{"formula": "R3m InGaZnO4 with 11.1% of the In atoms replaced by Nb (1.4×10²¹ cm⁻³)", "case": "ordered uncharged dopants of point symmetry m, crystal with separate gallium and zinc layers, r2SCAN-optimized lattice of the undoped material, spin-orbit effects ignored", "xc": "r2SCAN meta-GGA", "remark": "not checked against measurements; another form is close in energy, and other methods may prefer it; the mass is rough, as the band is strongly mixed", "band velocity renormalization v/v_undoped at the Fermi surface (corrected for Brillouin-zone folding)": 0.79}
{"formula": "dried amorphous SiO2 substrate with exposed, strained silicon sites and 1.4 × 10¹⁴ free OH groups per cm²", "case": "I atom (in HI2Si; bonded to Si; one of 2 alike) of reacted SiH2I2 (split into HI2Si (on O) and H (on Si)), surface concentration Γ = 0.69 nm⁻²", "xc": "r2SCAN on r2SCAN+rVV10 geometries", "remark": "one small patch, and a learned potential made the glass; the surface is metastable, as it has a lower form; other products may be lower", "initial-state Bader charge of I (no core hole) [e]": -0.56, "Bader charge of I with the core hole (hole charge included) [e]": 0.13, "Bader electrons gained by the adsorbate upon core-hole creation (overestimates the charge transfer)": 0.10}
{"formula": "SiCl4 adsorbed on Si-terminated PtSi(011) (axes b < a < c)", "xc": "detailed balance with unit sticking on r2SCAN+rVV10//rev-vdW-DF2", "remark": "the same calculation in rev-vdW-DF2 missed its lab check on binding energies", "log10(k_des/s⁻¹) at 200 °C": 11.6, "log10(k_des/s⁻¹) at 300 °C": 12.2, "log10(k_des/s⁻¹) at 400 °C": 12.6}
{"formula": "Gd-doped wurtzite AlN with Gd on 33.3% of cation sites", "case": "(0001) film with εxx = εyy = -3% in the film plane, one Al32Gd16N48 SQS supercell, all dipoles reversed together via the layered hexagonal structure", "xc": "DFT (PBEsol)", "remark": "not checked against measurements", "polarization reversal barrier [meV per formula unit]": 457.4, "energy offset of the reversed-polarization state from the starting state, without dopant migration [meV per formula unit]": 6.3}
{"formula": "the gas-phase dissociation Mn(CO)5 → Mn(CO)4 + CO", "xc": "PBE0-D3(BJ)//ωB97X-D3(BJ)", "remark": "not checked against measurements; the double hybrid and the other functionals disagree; a ground state's spin is unsure", "bond dissociation energy at 0 K [eV]": 1.84}
{"formula": "diamond cubic silicon", "case": "B–Mn defect pair (B_Si–Mn_i), charge 0, spin 2, about Cs symmetry, nucleus: Mn with 1 B at 2.25 Å and 9 Si at 2.41 to 2.81 Å, part of the defect and with the most spin", "xc": "r2SCAN on HSE06 geometries", "remark": "not checked against measurements", "manganese-55 quadrupolar coupling constant [MHz]": -28.9}
{"formula": "amorphous InGaZnO_x (In/Ga/Zn molar ratio 2/2/1)", "case": "Ga atom (bonded to 5 O at 1.83 to 2.00 Å), defect-free, melt-quenched sample 3", "xc": "LAK on r2SCAN geometries", "remark": "such values missed their lab check; a learned potential made the glass", "⁷¹Ga C_Q [MHz]": -8.4}
{"formula": "O-covered Ir(111) (0.25 ML, fcc sites, 2×2)", "case": "N atom (bonded to 2 C, and to Ir of the surface) of intact adsorbed pyridine, surface concentration Γ = 0.98 nm⁻²", "xc": "RPBE ΔSCF on r2SCAN+rVV10 geometries", "remark": "its lab check passed, but had no case like this; at best metastable, as a reacted form is lower", "nitrogen 1s electron binding energy below the Fermi level after calibration against a single experimental peak [eV]": 399.36}
{"formula": "bare Cu(111) surface", "case": "full inhibitor layer of pivalic acid (bound by tBuCOOH → C5H9O2* + ½ H2), A = 1.48 nm², θ = 3.4 molecules nm⁻²", "xc": "rev-vdW-DF2//r2SCAN+rVV10", "remark": "r2SCAN+rVV10 missed its lab check on layers' densities and losses", "mean reaction energy, ΔE_rxn, per molecule [eV]": -0.67, "reaction energy for re-adsorption of the most weakly bound molecule [eV]": -0.54}
{"formula": "β-Si3N4(0001) surface terminated with 6.0 Si-H and 6.0 NH groups per nm²", "case": "reaction N-H* + SiMe3(NMe2) → N-SiMe3* + HNMe2 (SiMe3(NMe2) = (dimethylamino)trimethylsilane), lateral cell area: 1.50 nm²", "xc": "rev-vdW-DF2//r2SCAN+rVV10", "remark": "r2SCAN+rVV10 missed its lab check on barriers", "activation energy from the adsorbed state [eV]": 2.07, "energy of the transition state with respect to the separated reactants [eV]": 1.54}
{"formula": "the gas-phase reaction NbF4(NMe2) → NbF4 + NMe2", "xc": "PBE0-D3(BJ)", "remark": "not checked against measurements", "bond dissociation enthalpy (BDE) at 298 K [kJ mol⁻¹]": 288.7, "reaction entropy at 298 K and 1 bar [J/(mol K)]": 182}
{"formula": "amorphous Al2O3 with 7.2 OH per nm²", "case": "reaction [C4H7O2]* + MoCl5 → Cl* + [C4H7O2]MoCl4* at a full inhibitor layer of butanoic acid (bound by nPrCOOH + OH* → C4H7O2* + H2O; 4.5 per nm²), 1.11 nm² cell, gas at 10 Pa", "xc": "transition-state theory on HSE06-D3(BJ)//r2SCAN+rVV10", "remark": "not checked against measurements; from a constrained structure, not a true saddle; one patch of a glass that a learned potential made; the constraint may raise the top; the slab has a lower form; with estimated vibrations", "kB T² d ln k/dT for the reaction from the adsorbed state at 400 °C [eV]": 0.84, "log10 of the rate constant from the adsorbed state in s⁻¹ at 400 °C": 4.0, "log10 of the forward rate per site in s⁻¹ at 400 °C, ignoring the reverse reaction": -5.1}
{"formula": "ZrO2 in the tetragonal P42/nmc phase with 6.25% lutetium and 6.25% niobium substitution on the cation sublattice", "case": "cell and ions relaxed to zero stress, single Zr28Lu2Nb2O64 SQS cell", "xc": "r2SCAN+rVV10", "average Z*_Born(Lu) [e]": 3.99, "average Z*_Born(Zr) [e]": 5.46, "average Z*_Born(Nb) [e]": 6.13, "average Z*_Born(O) [e]": -2.71}
{"formula": "silicon carbodiimide nitride", "sg": "Aea2, #41", "case": "As at an interstitial site, μi = μi(pure element) for every species", "xc": "rev-vdW-DF2 with HSE06 band edges", "remark": "a lower state may be missing; not checked against measurements", "defect formation energy with EF halfway between the VBM and CBM [eV]": 3.30, "ground-state defect charge for EF − EV = Eg/2 [e]": -1}
{"formula": "acetic acid adsorbed on diamond(100)-(2×1), with one H on each dimer atom", "case": "0.99 intact molecules per nm²", "xc": "r2SCAN+rVV10", "remark": "not checked against measurements", "Ead (negative values indicate attraction to the surface) [eV]": -0.31}
{"formula": "bare non-crystalline InGaZnO4", "case": "C atom (in CHO2; bonded to H and 2 O) of reacted HCOOH (split into CHO2 (on In and Zn) and H (on O)), surface concentration Γ = 0.86 nm⁻²", "xc": "r2SCAN on r2SCAN+rVV10 geometries", "remark": "one small patch, and a learned potential made the glass; other products may be lower; less sure, as electrons probably drifted into a level that the hole pulls down", "Bader charge of C with the core hole (hole charge included) [e]": 0.51, "Bader electrons gained by the adsorbate upon core-hole creation (overestimates the charge transfer)": 0.36}
{"formula": "polar o-phase (Pca21) Hf0.5Zr0.5O2 (011) film with 8 layers of metal ions and vacuum on both sides", "case": "[001] polar axis, Hf and Zr on alternating atomic planes, H2O adsorbed on both surfaces at 3 per 37 Å² each", "xc": "r2SCAN+rVV10", "remark": "not checked against measurements", "effective co-ordination number of cation layer 1, counting inwards from the face with positive bound polarisation charge": 6.5, "effective co-ordination number of cation layer 2, counting inwards from the face with positive bound polarisation charge": 6.8, "effective co-ordination number of cation layer 3, counting inwards from the face with positive bound polarisation charge": 6.5, "effective co-ordination number of cation layer 4, counting inwards from the face with positive bound polarisation charge": 6.5, "effective co-ordination number of cation layer 5, counting inwards from the face with positive bound polarisation charge": 6.4, "effective co-ordination number of cation layer 6, counting inwards from the face with positive bound polarisation charge": 6.6}
{"formula": "amorphous InGaZnO_x (In/Ga/Zn molar ratio 1/2/1)", "case": "O atom (bonded to 2 Ga and 1 Zn at 1.83 to 2.28 Å), defect-free, melt-quenched sample 2", "xc": "r2SCAN meta-GGA", "remark": "such values missed their lab check; a learned potential made the glass; the sign means little, as η is near 1", "¹⁷O QCC (C_Q) [MHz]": -4.08, "ηQ": 1}
{"formula": "clean Si(001)-2×1, with its top layer of Ge", "case": "reaction Si (adatom) + Ge (top layer) → Si (top layer) + Ge (adatom) (incorporation of an adatom), 2.36 nm² cell", "xc": "r2SCAN+rVV10", "remark": "not checked against measurements", "E_inc (negative = favorable) [eV]": -0.28}
{"formula": "amorphous In-Ga oxide (In:Ga = 3:1)", "case": "O atom (bonded to 2 In and 1 Ga at 1.83 to 2.18 Å), defect-free, quenched sample 1", "xc": "r2SCAN with semicore states", "remark": "such values missed their lab check; a learned potential made the glass", "¹⁷O QCC (C_Q) [MHz]": 4.52}
{"formula": "ferroelectric Pca2_1 Hf0.5Zr0.5O2(001) film sandwiched between W(110) electrodes under short-circuit conditions", "case": "t = 8 cation layers, ordered alloy, εxx = εyy = +2%, bcc W strained to film, monodomain, abrupt interfaces, P = 0 for cubic fluorite", "xc": "PBEsol on r2SCAN+rVV10 geometries", "remark": "not checked against measurements", "out-of-plane electric field in the film (negative when opposite to the polarization) [MV/cm]": 1.8}
{"formula": "indium zinc oxide (amorphous, 2 In per 1 Zn)", "case": "Zn atom (with a share of the trapped electrons; neighbours O at 2.02, 2.04 and 2.11 Å; nearest metal In at 2.65 Å; 3.28 Å from the defect) at interstitial H (charge -1; as a hydroxyl; nearest metals In at 2.5 Å, Zn at 2.6 Å, In at 2.7 Å, In at 2.9 Å and In at 2.9 Å)", "xc": "LAK on r2SCAN geometries", "remark": "such values missed their lab check; a learned potential made the glass; it may ionize in a larger cell; metals trap two of the electrons, and in HSE06 such forms are almost never as stable as charge +1; includes a lasting rearrangement of the glass; the sign means little, as η is near 1", "C_Q (e²qQ/h) of ⁶⁷Zn [MHz]": 14.7, "ηQ": 0.94}
{"formula": "CH3C(C)O/Rh(111)", "xc": "optB88-vdW//rev-vdW-DF2", "remark": "the same calculation in rev-vdW-DF2 missed its lab check", "reaction energy to form it from the gases CH4, H2O and H2 [eV]": 2.92}
{"formula": "atomic C overlayer on the Co-Si co-terminated (100) face of CoSi", "case": "simulation cell of 1.17 nm² in the surface plane", "xc": "rev-vdW-DF2", "remark": "not checked against measurements; the surface itself rearranges; may be far too high, as forms that rebuild the surface were set aside", "average formation energy per adsorbate with respect to CH4 and H2 gases, 10.2 adsorbates/nm² [eV]": 2.64}
{"formula": "adsorbed Mo(CO)6 on clean Cu2O(111)", "case": "0.81 intact molecules per nm²", "xc": "r2SCAN+rVV10", "remark": "partly dissociated, with a bond stretched by over 18%; a bond of the surface opens", "energy cost of deforming the surface to its adsorbed geometry [eV]": 2.87, "adsorbate distortion energy [eV]": 2.35, "interaction energy of adsorbate and substrate frozen in their adsorbed geometries [eV]": -6.63, "E_ads,nl (nonlocal dispersion part of the adsorption energy) [eV]": -0.77}
{"formula": "cubic gallium(III) arsenide", "case": "N–vacancy defect pair (N_As–v_As), charge state +1", "xc": "r2SCAN meta-GGA", "QTAIM charge of a single Ga atom 3.5 Å away from the defect centre [e]": 0.59, "QTAIM charge of a single Ga atom 3.9 Å away from the defect centre [e]": 0.44, "QTAIM charge of a single Ga atom 4.0 Å away from the defect centre [e]": 0.83, "QTAIM charge of a single As atom 4.4 Å away from the defect centre [e]": -0.67, "mean Bader charge per atom for 2 As atoms lying 5.1 Å from the defect center [e]": -0.65, "mean Bader charge per atom for 3 As atoms lying 5.2 Å from the defect center [e]": -0.68}
{"formula": "amorphous Ga-Zn oxide (Ga:Zn = 2:1)", "case": "Ga atom (bonded to 4 O; 3.21 Å from the defect) at an O vacancy holding one H (charge -1; as H on metal; the missing O was bonded to 2 Ga and 2 Zn; nearest metals Ga at 1.1 Å, Ga at 1.7 Å, Zn at 2.5 Å, Ga at 3.2 Å and Zn at 3.4 Å)", "xc": "r2SCAN meta-GGA", "remark": "such values missed their lab check; a learned potential made the glass; metals trap two of the electrons, and in HSE06 such forms are almost never as stable as charge +1; includes a lasting rearrangement of the glass", "⁷¹Ga C_Q [MHz]": 14.3, "ηQ": 0.63}
{"formula": "AsH3 on unpassivated, bare Co(0001)", "case": "1.19 intact molecules per nm²", "xc": "r2SCAN+rVV10", "remark": "at best metastable, as a reacted form is lower in r2SCAN+rVV10", "energy cost of deforming the surface to its adsorbed geometry [eV]": 0.04, "adsorbate distortion energy [eV]": 0.05, "interaction energy of adsorbate and substrate frozen in their adsorbed geometries [eV]": -1.16, "E_ads,nl (nonlocal dispersion part of the adsorption energy) [eV]": -0.25, "adsorption ΔZPE [eV]": 0.06, "highest harmonic vibrational frequency of the adsorbate [cm^-1]": 2181}
{"formula": "aqueous conversion of [Co(CH5N)(H2O)5]²⁺ (octahedral, quartet, ligand bound by 1 amine N) to [Co(CH5N)(H2O)4]²⁺ (trigonal bipyramidal, quartet, ligand bound by 1 amine N)", "case": "balanced by liquid water; ligand, in any protonation state: methylamine", "xc": "LC-ωPBE-D3(BJ)/SMD//B3LYP-D4 with no outer waters", "remark": "not checked against measurements", "standard Gibbs energy difference (products − reactants) at 25 °C [kJ mol⁻¹]": 16.4}
{"formula": "model ruthenium native oxide, disordered RuO2 on Ru(0001), OH density 3.8 per nm²", "case": "reaction O-[C3H9Si]* + Ru(EtCp)2 → O-Ru(EtCp)* + [C3H9Si]EtCp (Ru(EtCp)2 = bis(ethylcyclopentadienyl)ruthenium) at a full inhibitor layer of (dimethylamino)trimethylsilane (bound by SiMe3(NMe2) + H* → SiC3H9* + C2H7N; 2.5 per nm²), 10 Pa gas pressure, 1.57 nm² cell", "xc": "transition-state theory on r2SCAN+rVV10", "remark": "not checked against measurements; from a constrained structure, not a true saddle; one patch of a glass that a learned potential made; the final products' energy is unknown; with estimated vibrations", "log10(net TOF / s⁻¹) at 150 °C, without competing reactions": -45.9, "log10(net TOF / s⁻¹) at 250 °C, without competing reactions": -37.5, "log10(net TOF / s⁻¹) at 350 °C, without competing reactions": -31.7}
{"formula": "unimolecular gas-phase decomposition of AlF3(C2H4) to AlF3 + C2H4", "xc": "CCSD(T)//ωB97X-D3(BJ)", "remark": "not checked against measurements", "bond dissociation energy at 0 K [eV]": 0.65}
{"formula": "hydrogenated amorphous carbon (a-C:H, 36 at.% H, C96H54 cell)", "case": "reaction C=C + H2O → C(OH)-CH of one molecule with one C=C bond, at one 1.34 Å bond picked as typical, with the attacked C bonded to 1 H and 2 C, and the double bond's other C to 1 H and 2 C at angles of 119° and 121° to the bond", "xc": "r2SCAN on r2SCAN+rVV10 geometries", "remark": "not checked against measurements; the glass is a bond-switching model", "energy of the pre-reaction complex relative to the gas-phase molecule and the bare glass [eV]": 0.29}